DFT results

## NH3 adsorbed on Ru(0001) precovered with 1.3 chd per nm², 1.59 nm² cell, chd: 1,3-cyclohexadiene
rev-vdW-DF2 results
remark: the search may have missed a lower arrangement of the layer
shortest N-Ru distance (adsorbate N, surface Ru): 2.20 Å
length of the longest N-H bond within the adsorbed species: 1.03 Å

## tBuNH2 adsorbed on bare RuAl(110), adsorbed as the whole molecule, 1.00 per square nanometre
vdW-DF2 results
shortest adsorbate–surface N–Ru distance: 2.40 Å

## aniline adsorbed on bare RuO2(110), adsorbed as the whole molecule, 0.85 per square nanometre
vdW-DF2 results
shortest adsorbate–surface N–Ru distance: 2.28 Å